Calculated properties

ZnSe (space group F-43m, No. 216), pure shear stress on the (111) plane in the [11-2] direction by DFT (r2SCAN) -> shear force per unit deformed area at 42% shear strain 4.57 GPa, shear force per unit deformed area at 45.5% shear strain 4.78 GPa, shear force per unit deformed area at 49% shear strain 4.98 GPa, shear force per unit deformed area at 52.5% shear strain 5.10 GPa, shear force per unit deformed area at 56% shear strain 5.17 GPa, shear force per unit deformed area at 59.5% shear strain 5.11 GPa
reaction intermediate (WF6 + GeH2 → W(GeH2F)F5, insertion, gas phase), in the singlet state, with the new bonds and those yet to be cleaved by ωB97X-D3(BJ) -> S − S(separated reactants) at 298 K and 1 bar -137.5 J/(mol K), net Hirshfeld charge on the first reactant moiety -0.30 e
Bi segregated at the Σ5 (210)[001] symmetric tilt grain boundary in bcc Mo, most open Mo substitutional site, solute coverage 1/0.89 nm⁻² by DFT (r2SCAN) (remark: this method missed its lab check) -> solute segregation energy, referenced to a substitutional site in bulk Mo (negative values favour segregation) -1.48 eV
non-crystalline In-Zn oxide of metal composition In:Zn = 1:3, Zn atom (bonded to 4 O; 2.51 Å from the defect) at interstitial H (charge +1; as a hydroxyl; nearest metals Zn at 2.3 Å, Zn at 2.4 Å, Zn at 2.5 Å, Zn at 2.8 Å and In at 3.3 Å) by HSE06 on r2SCAN geometries (remark: such values missed their lab check; a learned potential made the glass; includes a lasting rearrangement of the glass) -> ⁶⁷Zn quadrupolar coupling constant C_Q 23.9 MHz
Au at the Σ11 (113)[1-10] symmetric tilt grain boundary in fcc Cu, one solute atom per 0.85 nm² by DFT (r2SCAN) (remark: this method missed its lab check) -> segregation energy at the preferred site with respect to the substitutional position in bulk Cu (negative = exothermic) -0.26 eV
alpha-quartz SiO2 (space group P3221, No. 154), Hf_{Si}–As_{Si}, charge 0, spin 1/2, about C1 symmetry, nucleus: O with 2 Si at 1.62 to 1.63 Å, 4.23 Å from the atom with the most spin by hybrid DFT (HSE06) (remark: this charge is never the stable one) -> p contribution to the site's PAW-sphere spin magnetisation 0.012 electrons
monoclinic HfO2, F_{i}–Ca_{Hf}, charge -3, atom: Ca with 7 O at 2.23 to 2.47 Å and 1 F at 2.47 Å, part of the defect by PBEsol ΔSCF on r2SCAN geometries (remark: such values missed their lab check, which had only other elements) -> Ca 2p XPS chemical shift vs. Ca on the Hf site (q = -2) 0.17 eV
amorphous GeS2, one HCl molecule, at one cell's bottleneck, centred 2.37 Å from the nearest atom of the undisturbed glass, closest contact H to S 2.01 Å by r2SCAN+rVV10 (remark: not checked against measurements; a learned potential made the glass; for the intact gas, which may also react with the glass) -> overall permeation barrier along the optimal minimum-energy path (MEP) through the glass, referenced to the isolated gas species 0.33 eV, diffusion barrier (highest point on the lowest-barrier path through the glass, relative to the lowest-energy site) 0.69 eV, ZPVE contribution to the permeation energy barrier 0.04 eV